formula	symmetry	method	result
TlPb2NpCl8	No. 47	HSE06	calculated E_g (direct) 3.22 eV
ZrNiCu	No. 63	r2SCAN	CIELAB lightness 78; CIE 1976 a* coordinate 0.00; CIELAB b* (+ yellow, − blue) 0.00; chroma in the CIE L*a*b* colour space 0.00
LaRhSi2	No. 63	r2SCAN	shear elastic modulus 51.3 GPa; tensile modulus 135 GPa; Poisson's ratio ν 0.31; volumetric mass density 6.40 g/cm^3; inverse volume compressibility 120 GPa; universal anisotropy index A^U 0.28
MgPdZn2	Pmmn	r2SCAN	imaginary dielectric function ε_2 (interband only) at 0.5 eV 40; imaginary dielectric function ε_2 (interband only) at 0.75 eV 53; imaginary dielectric function ε_2 (interband only) at 1 eV 26; imaginary dielectric function ε_2 (interband only) at 1.25 eV 25; imaginary dielectric function ε_2 (interband only) at 1.5 eV 25; imaginary dielectric function ε_2 (interband only) at 2 eV 9.9